DFT results

compound	space group	system	theory	remark	result
zinc-blende GaP	F-43m	As on Ga's site, charge +2, atom: P with 1 As at 2.35 Å and 3 Ga at 2.42 Å, 2.4 Å from the defect	r2SCAN ΔSCF	such values missed their lab check, which had only other elements; metastable, as the same atoms form a lower defect; one k-point can split like atoms by about 0.3 eV	P 2p binding energy shift with respect to the pristine bulk 1.35 eV; initial-state P 2p binding-energy shift with respect to the pristine crystal 1.50 eV; final-state relaxation contribution to the P 2p BE shift from the perfect-lattice value -0.15 eV
zircon-type HfSiO₄	-	P_Si-Y_Hf, charge 0, atom: P with 4 O at 1.53 to 1.55 Å, part of the defect	HSE06 ΔSCF on r2SCAN geometries	such values missed their lab check, which had only other elements	P 2p core-level binding energy shift relative to substitutional P on the Si site in charge state +1 -0.45 eV